Simulation summary

formula & space group & case & method & remark & result \\
\hline
WTeO$_{6}$ & P6/mmm, no. 191 & biaxially strained by +1.2% in the (11$\bar{2}$0) plane & PET-OMat-S (machine-learned potential) & - & volume 15.6 Å³/atom \\
TaNbW$_{6}$ & P4/mmm, no. 123 & biaxially strained by +3% in the (001) plane & r2SCAN & - & ΔE vs. the undeformed cell 46.73 meV atom⁻¹; mean in-plane stress (negative in compression) 14.70 GPa \\
AgBC4N4 & P-43m & +1.6% biaxial strain in the (001) plane, other dimensions held & r2SCAN+rVV10 & - & median ħω of optical transitions 8.253 eV \\
Ga$_{2}$AlN$_{2}$P & Imm2, no. 44 & - & rMS-RPBEl & doubtful: it includes the strain energy of another functional's geometry & formation energy from the elements -0.35 eV atom⁻¹ \\
Hf$_{5}$WCo$_{4}$ & P4/mmm, no. 123 & - & PBEsol & - & volume 15.7 Å³/atom \\
Cr$_{2}$Fe$_{3}$Sn$_{3}$ & Pmmm, no. 47 & - & SevenNet-0 (machine-learned potential) & - & G$_{H}$ 28.97 GPa; Hill Young's modulus E$_{H}$ 78.92 GPa; ν$_{H}$ 0.362; polycrystalline longitudinal sound velocity 3.975 km/s; speed of sound (shear waves, polycrystal) 1.849 km/s; Debye temperature (elastic) 249.3 K \\
SrAg$_{2}$Te$_{2}$ & I4/mmm, no. 139 & - & MACE-MPA-0 (machine-learned potential) & - & bulk modulus K 38 GPa \\
ZrCrIr6 & P4/mmm & on the lattice of VCrIr6 & PBEsol & - & mean NN distance 2.616 Å; average distance from the Zr site to its 12 nearest neighbors 2.715 Å \\